a freestanding Hf0.5Zr0.5O2 membrane with (001) faces and 6 cation layers, derived from the polar oIII polymorph (Pca2_1) (polar axis c, Hf and Zr in alternate planes, with 2 × (O replaced by 2 F) on each face per 26 Å² cell, faces named by its polarization as cut) was studied in r2SCAN+rVV10 (remark: not checked against measurements; the film left that phase as it relaxed, and what it became depends on the search), where its ECoN in cation layer 1 (numbered from the positive face of the polarization) equals 6.9, its ECoN in cation layer 2 (numbered from the positive face of the polarization) equals 6.7, its ECoN in cation layer 3 (numbered from the positive face of the polarization) equals 6.7, its ECoN in cation layer 4 (numbered from the positive face of the polarization) equals 6.7, its ECoN in cation layer 5 (numbered from the positive face of the polarization) equals 6.7 and its ECoN in cation layer 6 (numbered from the positive face of the polarization) equals 6.9.
the reaction of adsorbed MoO2Br2 with adsorbed BH2 to form adsorbed MoO2Br and BH2Br on Mo(321) was studied in rev-vdW-DF2 (remark: this method puts whole depositions too far uphill), where its reaction energy for separately adsorbed reactants and products equals 0.90 eV.
A C atom (in C2H4; bonded to 2 H and C, and to Si of the surface) of reacted C2H4 (inserted into a surface Si-O bond) on dried amorphous SiO2 substrate with exposed, strained silicon sites and 1.4 × 10¹⁴ free OH groups per cm² (coverage 0.69 per nm²) was studied in HSE06 ΔSCF on r2SCAN+rVV10 geometries (remark: not checked against measurements; one small patch, and a learned potential made the glass; the surface is metastable, as it has a lower form; other products may be lower), where its C 1s core-electron binding energy shift (ΔCEBE) relative to C bound to 2 H and C in an isolated C2H4 molecule equals -0.39 eV.
An H atom (neighbours Ga at 1.77 Å (which has 3 O), In at 1.84 Å (5 O), In at 2.44 Å (5 O); nearest O at 2.32 and 2.41 Å) at an O vacancy holding one H (charge 0; as H on metal; the missing O was bonded to 3 In and 1 Ga; nearest metals Ga at 1.7 Å, In at 2.0 Å, In at 2.3 Å, In at 2.5 Å and Ga at 3.4 Å) in amorphous-phase InGaZnO4 was studied in r²SCAN (remark: a learned potential made the glass; this form is never the stable one in HSE06), where its s-channel spin population in the atom's projector augmented-wave sphere equals 0.002 electrons.
Within HSE06+rVV10 on r2SCAN+rVV10 geometries, single Ir atom on freestanding 1T-PtS2 monolayer with two S vacancies at nearest sites on opposite faces (remark: the same calculation in r2SCAN+rVV10 missed its lab check; the empty opening is metastable) is found to have a transition-state energy for penetration relative to the free atom of -3.81 eV and a saddle-point energy for permeation through the sheet, relative to an adatom on the pristine sheet of -0.71 eV.
Si3H8 adsorbed on Si-terminated PtSi(011) (axes b < a < c) was studied in optB88-vdW//rev-vdW-DF2 (remark: the same calculation in rev-vdW-DF2 missed its lab check), where its adsorption energy, with more negative values meaning stronger binding equals -0.59 eV and its E_form using SiH4 gas and H2 gas as references equals -0.40 eV.
Within RPBE//rev-vdW-DF2, the surface reaction CH2C(CH2)CHO* + O* ⟶ CH2C(CH2)CO* + OH* on the Ru(10-11) slab is found to have an E_TS − E_IS, with the reactants adsorbed separately as the initial state of 1.35 eV.
Within rev-vdW-DF2, EtCpH(ads) on Ir(211) (EtCpH: 1-ethylcyclopentadiene) is found to have a shortest C–Ir bond length between adsorbate and surface of 2.16 Å and a largest C-C bond length inside the adsorbate of 1.53 Å.
MoF4 adsorbed on Si-terminated tetragonal MoSi2(112) was studied in RPBE//rev-vdW-DF2 (remark: the same calculation in rev-vdW-DF2 missed its lab check; some starts fell apart, so it may be short-lived), where its adsorption energy, with more negative values meaning stronger binding equals -1.91 eV and its formation energy, ΔE_form, using solid Mo, HF gas and H2 gas as references equals -1.94 eV.
Within r²SCAN, O on Si's site at the extrinsic stacking fault on (111) in SiC in F-43m (charge 0) is found to have a magnetic moment of the oxygen atom on the lattice site closest to the fault of 0.00 Bohr magnetons and a magnetic moment of O far from the fault of 0.00 Bohr magnetons.
Within RPBE//rev-vdW-DF2, SiH2I(a) → SiH2(a) + I(a) on NiSi(111)-Ni/Si is found to have an E_TS − E_IS, with the adsorbed reactant as initial state of 0.32 eV.
Within r2SCAN+rVV10//rev-vdW-DF2, the reaction SiN(C(CH3)(NCH(CH3)2))(CH(CH3)2)* → iPr-amd* + Si* on Cu(111) (iPr-amd: N,N'-diisopropylacetamidinate) (remark: the same calculation in rev-vdW-DF2 missed its lab check) is found to have an E_TS − E_IS, with the adsorbed reactant as initial state of 0.87 eV.
HCHO adsorbed on Ni-terminated δ-Ni2Si(100) (axes b < a < c) was studied in rev-vdW-DF2, where its change in zero-point energy upon adsorption equals 0.07 eV, its net charge of the adsorbed species by Bader analysis equals -0.93 e, its change in work function due to adsorption of one adsorbate per 1.05 nm² equals 0.03 eV and its highest harmonic wavenumber of the adsorbate equals 2999 1/cm.
the gas-phase ligand-exchange reaction HfF4 + AlH3 → HfHF3 + AlH2F was studied in PBE0-D3(BJ)//ωB97X-D3(BJ) (remark: not checked against measurements), where its enthalpy change of the reaction at 298 K equals 28.7 kJ mol⁻¹.
An O atom (bonded to 2 Ga and 1 Zn; 2.60 Å from the defect) at an O vacancy holding two H (charge 0; as two H on metals; the missing O was bonded to 1 In, 1 Ga and 2 Zn; nearest metals Zn at 1.7 Å, Ga at 1.9 Å, Zn at 2.3 Å, In at 2.4 Å and Zn at 3.5 Å) in amorphous phase of In-Ga-Zn-O with 1:3:2 cation stoichiometry was studied in LAK on r2SCAN geometries (remark: such values missed their lab check; a learned potential made the glass), where its C_Q(¹⁷O) equals 4.63 MHz.
An O atom (bonded to 1 Ga and 3 Zn; 2.95 Å from the defect) at interstitial H (charge +1; as a hydroxyl; nearest metals Ga at 2.4 Å, In at 2.4 Å, Zn at 2.5 Å, Ga at 2.6 Å and Ga at 2.9 Å) in amorphous In-Ga-Zn oxide (In:Ga:Zn = 2:3:1) was studied in HSE06 on r2SCAN geometries (remark: such values missed their lab check; a learned potential made the glass), where its C_Q(¹⁷O) equals -2.24 MHz.
the short-circuited V/KNbO3/V heterostructure (tetragonal P4mm film, all layers (001)-oriented) (17 cation planes thick, ending in NbO2, bcc V strained to fit the film, abrupt single-domain model) was studied in PBEsol on r2SCAN+rVV10 geometries (remark: the same calculation in r2SCAN+rVV10 missed its lab check; the electrode is strained by up to 5.8%; sensitive to spin; carriers spilled into the film in r2SCAN+rVV10, so barriers and fields reflect a pinned band edge, not the interface; includes any change in the interface's bonding), where its electron barrier change ΔΦ_n upon polarization switching (away from the electrode minus toward it) equals 0.68 eV.
Within detailed balance with unit sticking on optB88-vdW//rev-vdW-DF2, SiBr2Cl2 adsorbed on Si-terminated TiSi(210) (axes b < c < a) (remark: the same calculation in rev-vdW-DF2 missed its lab check on binding energies) is found to have a log10(k_d/s⁻¹) for desorption at 200 °C of 8.9, a log10(k_d/s⁻¹) for desorption at 300 °C of 10.2 and a log10(k_d/s⁻¹) for desorption at 400 °C of 11.1.
Within ωB97M-V//PBE0-D3(BJ), the gas-phase reaction GeCl3(NHtBu) → GeCl3(NH2) + Me2C=CH2 (remark: not checked against measurements) is found to have an enthalpy of activation at 298 K (one step) of 266.5 kJ mol⁻¹, a ΔG‡ (298 K, 1 bar), one step of 262 kJ mol⁻¹, a ΔG‡ (500 K, 1 bar), one step of 259 kJ mol⁻¹ and a ΔG‡ (700 K, 1 bar), one step of 256 kJ mol⁻¹.
Within optB88-vdW//rev-vdW-DF2, CF3CHCHC(CF3)O* → CF3CCHC(CF3)O* + H* on the Al-terminated θ-CuAl2(001) surface (remark: the same calculation in rev-vdW-DF2 missed its lab check) is found to have an E_TS − E_IS, with the adsorbed reactant as initial state of 1.47 eV and an E_a,app (from the gas-phase reactant) of -2.06 eV.
A hydroxyl's O at interstitial H (charge +1) in amorphous phase of In-Ga-Zn-O with 2:1:2 cation stoichiometry was studied in r²SCAN (remark: such values missed their lab check; a learned potential made the glass; some sites aren't minima in HSE06; some sites include a lasting rearrangement of the glass), where its mean absolute ¹⁷O NQCC (C_Q) of 14 oxygen sites equals 4.96 MHz, its 14-site minimum of the magnitude of C_Q = eQV_zz/h for O-17 equals 3.50 MHz, its maximum magnitude of the ¹⁷O quadrupolar coupling constant C_Q over 14 sites equals 6.64 MHz, its site-to-site variation in the absolute ¹⁷O quadrupole coupling constant C_Q (1σ, 14 sites) equals 0.80 MHz, its 3-site mean of the magnitude of C_Q = eQV_zz/h for O-17 bound to 2 In and 1 Zn equals 4.40 MHz and its 3-site mean of the magnitude of C_Q = eQV_zz/h for O-17 bound to 1 In and 1 Zn equals 5.10 MHz.
Within r2SCAN molecular dynamics, one impact of a neutral 6.8 eV Xe atom on bare Pt(111) slab (incident at 30° from the normal, on a line that passes 1.00 Å from Pt at the top and 1.90 Å from Pt at the top, slab at 0 K) (remark: not checked against measurements; one trajectory, not a mean) is found to have a reflected Xe kinetic energy of 2.05 eV, an E_out/E_in for reflected Xe of 30.1 %, a polar emission angle of reflected xenon, measured from the target normal of 41 deg and a lab-frame scattering angle of reflected Xe w.r.t. its incident direction of 114 deg.
Te on Au's site at the top of the slip by 1/6[11-2] on (111) in Au in Fm-3m was studied in r²SCAN (remark: not checked against measurements), where its ΔE_seg (site adjacent to the fault plane, nearest position, negative = segregation favored) equals -0.163 eV and its change in fault energy per 1% of sites, estimated for a dilute random solid solution equals -4.6 mJ/m².
outward diffusion of S at the Al-terminated RuAl(100) surface (1.4 S atoms/nm², from its most stable site up to 2.15 Å deep to that on the surface) was studied in r2SCAN+rVV10 + harmonic transition-state theory on rescaled rev-vdW-DF2 geometries and vibrations (remark: not checked against measurements; a host atom moved far off its site; metastable, as a structure with a displaced host atom lies over 1 eV lower; the saddle leads to a state with a displaced host atom), where its log10 of the rate coefficient in 1/s at 200 °C equals 1.3, its log10 of the rate coefficient in 1/s at 300 °C equals 3.3 and its log10 of the rate coefficient in 1/s at 400 °C equals 4.7.